DFT results

HISS run on As on Ga's site with added H near the interface of Al2O3 on cation-terminated In0.5Ga0.5As(001), 9.3 Å into the In0.5Ga0.5As from interface 2, the lower cation-terminated (001) face of In0.5Ga0.5As against Al2O3 (remark: one site in one model; a metastable level in HSE06; the same calculation in HSE06 missed its lab check) finished: trap energy E_T − E_V for the 0/-1 transition, with respect to the In₀.₅Ga₀.₅As valence band = 0.83 eV